Simulation summary

an O vacancy with added NH near the interface of amorphous SiO2 on amorphous InGaZnO4 (model 2), 1.3 Å into the amorphous InGaZnO4 from interface 2 / TASK (remark: one site in one model; the glass itself may hold the carrier; includes a wider rearrangement of the stack; its depth differs with its charge; the same calculation in HSE06 missed its lab check) / E(+2/0) − E_V, with E_V of amorphous InGaZnO4 0.38 eV
V_O complex with 2 N replacing 2 neighboring O, near the a-Al2O3/a-InGaZnO4 interface, d_int = 0.2 Å (in a-InGaZnO4, from interface #1) / HSE06 (remark: one site in one model; one charge is only metastable; the defect moves or rebonds away from this site; includes a wider rearrangement of the stack; an unsure charge correction; this method missed its lab check) / E(+4/+3) − E_V, with E_V of amorphous InGaZnO4 3.24 eV